{"formula": "polar orthorhombic hafnium oxide", "sg": "Pca21", "case": "N_O–Sc_Hf center, charge +1, at a 3-fold site of O, C1 symmetry", "xc": "r2SCAN meta-GGA", "bond length r(N–O) in the defect centre [Å]": 1.407, "net μ_spin [μB]": 1}
{"formula": "clean Mo(110)", "case": "one impact of a neutral 50 eV Ar atom, incident along the normal, aimed at a point 0.1 Å from the highest Mo atom, on a line that passes 0.10 Å from Mo at the top and 1.47 Å from Mo 2.1 Å below the top, slab at 0 K, at the moment of the greatest force on the projectile", "xc": "r2SCAN molecular dynamics", "remark": "one trajectory, not a mean", "total force on the impinging particle [eV/Å]": 131.6, "separation between the projectile and its nearest Mo neighbour [Å]": 1.34, "signed depth of the projectile from the uppermost host atom (positive downward) [Å]": -1.21, "kinetic energy of the projectile [eV]": 1.93}
{"formula": "amorphous In-Ga oxide (In:Ga = 1:5)", "case": "Ga atom (bonded to 4 O; 3.56 Å from the defect) at an O vacancy (charge 0; the missing O was bonded to 1 In and 2 Ga; nearest metals Ga at 1.3 Å, Ga at 1.8 Å, In at 2.4 Å, Ga at 3.3 Å and Ga at 3.6 Å)", "xc": "r2SCAN meta-GGA", "remark": "not checked against measurements; a learned potential made the glass; with the core hole its sign may differ", "initial-state Ga 1s core-level binding energy shift relative to the Ga average in the defect-free film [eV]": -0.41, "Ga 1s BE shift (initial state only, same atom, defective minus pristine) [eV]": -0.19}
{"formula": "titanium disilicide", "sg": "Fddd", "case": "Cr randomly substituted for Ti, 11.9 per 100 lattice sites, or 36% of the Ti sites, begun with parallel moments", "xc": "DFT (PBEsol)", "typical Cr–Cr nearest-neighbor distance [Å]": 3.14, "typical shortest Cr–Ti distance for each Cr atom [Å]": 3.10, "typical shortest Cr–Si distance for each Cr atom [Å]": 2.44, "typical Ti–Ti nearest-neighbor distance [Å]": 3.09, "typical shortest Ti–Si distance for each Ti atom [Å]": 2.50, "typical Si–Si nearest-neighbor distance [Å]": 2.46}
{"formula": "(110) surface of aluminum, initially bare, with 8.9 fluorine atoms added per square nanometer", "case": "recoil ejection of AlF from the surface, kick along the outward normal to the group AlF as a whole with ligands that it shared with its neighbours, which has 7 Al-Al and 1 F-Al bonds to the surface and whose Al lies 4.31 Å below the highest atom, 0.90 nm² cell at 0 K, one trajectory after a recoil of 6.032 eV", "xc": "r2SCAN molecular dynamics", "peak force opposing AlF ejection [eV/Å]": 4.42, "vertical displacement of AlF at maximum force [Å]": 0.59, "angle between the AlF velocity and the surface normal at the moment of escape [deg]": 9, "tangential translational energy of the AlF fragment as it breaks free of the surface [eV]": 0.01, "E_kin (rot. + vib.) of the outgoing AlF as it escapes the surface [eV]": 0.15, "E_kin of the slab at the instant the ejected AlF clears the surface [eV]": 0.88}
{"formula": "AlNTi2", "sg": "P63/mmc", "case": "point defect Ca_Ti", "xc": "r2SCAN meta-GGA", "partial charge on calcium from Bader analysis [e]": 1.20, "local magnetic moment on Ca [μB]": 0, "Ω_rel [Å³]": 11.9, "minimum Ca-N distance [Å]": 2.30, "minimum Ca-Al distance [Å]": 2.86}
{"formula": "IrO2", "sg": "P42/mnm", "case": "Ca on Ir's site, rich limits set by the pure elements or spontaneous vacancies, ignoring other compounds", "xc": "optB86b-vdW on r2SCAN geometries", "remark": "not checked against measurements", "dissolution energy of Ca from bulk Ca (Ir-rich) [eV]": -3.55, "dissolution energy of Ca from bulk Ca (O-rich) [eV]": -6.38}
{"formula": "shorted FeCAP made of (001)-oriented Pca21 Hf0.5Zr0.5O2 and (100)-oriented, oxygen-terminated RuO2 electrodes", "case": "8 cation planes thick, ordered alloy, rutile RuO2 strained to fit the film, abrupt single-domain model, polarization counted from cubic fluorite, with 1/2 O added for each outermost cation at its top interface, at the top electrode", "xc": "spin-polarized r2SCAN+rVV10 on geometries relaxed without spin", "remark": "the same calculation in r2SCAN+rVV10 missed its lab check; sensitive to spin; includes any change in the interface's bonding", "Φn(P away from electrode) − Φn(P toward electrode) [eV]": -0.04}